With GGA-PBEsol, we obtain for Li2Cu5S5 [C2] (wavelength: 633, thickness: 10) a lowest of the three principal plasma energies of 3.70 eV, a ratio of the second-largest to the largest principal plasma energy of 0.92, a transparency bandwidth above the lowest plasmon energy of 0.42 eV, a reflectivity at 633 nm of 37 %, a Q_LSP (−ε′/ε″) at 633 nm of 0.61 and a L* value of 34. Calculations on rhombohedral CsNdCuTe3 [R3m] with r²SCAN yield a lowest of the three principal plasma energies of 0.73 eV, a ratio of the second-largest to the largest principal plasma energy of 1, a solar-weighted absorptance of a planar surface of 71 %, a Q_LSP (−ε′/ε″) at 1550 nm of 0.68, a reflectivity at 1550 nm of 58 % and a reflectance contrast between polarisations at 1550 nm of 34 points. Calculations on orthorhombic Sr2Hg4Nb3O10 [Cmmm] with r2SCAN+rVV10 yield a lowest of the three principal plasma energies of 0.13 eV, a ratio of the second-largest to the largest principal plasma energy of 0.72, a solar-weighted absorptance of a planar surface of 64 %, a visible light transmittance of a film 10 nm thick of 57 %, a Q_LSP (−ε′/ε″) at 633 nm of 0.00 and a reflectivity at 633 nm of 38 %. Calculations on CsMo3S3 [P63/m] with r²SCAN yield a lowest of the three principal plasma energies of 0.00 eV, a ratio of the second-largest to the largest principal plasma energy of 0.00, a solar-weighted absorptance of a planar surface of 67 %, a visible light transmittance of a film 200 nm thick of 7 %, a Q_LSP (−ε′/ε″) at 555 nm of 0.00 and a reflectivity at 555 nm of 33 %. With r²SCAN, we obtain for orthorhombic SrTm5MgS8 [Immm] a lowest of the three principal plasma energies of 3.93 eV, a ratio of the second-largest to the largest principal plasma energy of 0.95, a solar-weighted absorptance of a planar surface of 53 %, a visible light transmittance of a film 200 nm thick of 12 %, a Q_LSP (−ε′/ε″) at 555 nm of 0.00 and a reflectivity at 555 nm of 7 %. Calculations on monoclinic Ca3NdCu2Al2O10 [P21] (wavelength: 555, thickness: 200) with r²SCAN yield a lowest of the three principal plasma energies of 0.37 eV, a ratio of the second-largest to the largest principal plasma energy of 0.93, a reflectivity at 555 nm of 8 %, a Q_LSP (−ε′/ε″) at 555 nm of 0.00, a L* value of 37 and a redness (a*) of 17. With r²SCAN, we obtain for spinel LiTi2O4 [Fd-3m] a lowest of the three principal plasma energies of 2.20 eV, a ratio of the second-largest to the largest principal plasma energy of 1, a solar-weighted absorptance of a planar surface of 76 %, a visible light transmittance of a film 200 nm thick of 78 %, a Q_LSP (−ε′/ε″) at 555 nm of 0.00 and a reflectivity at 555 nm of 6 %. Calculations on SrCuAsF [P4/nmm] with r2SCAN+rVV10 yield a lowest of the three principal plasma energies of 0.39 eV, a ratio of the second-largest to the largest principal plasma energy of 1, a solar-weighted absorptance of a planar surface of 60 %, a visible light transmittance of a film 10 nm thick of 79 %, a Q_LSP (−ε′/ε″) at 1064 nm of 3.47 and a reflectivity at 1064 nm of 68 %.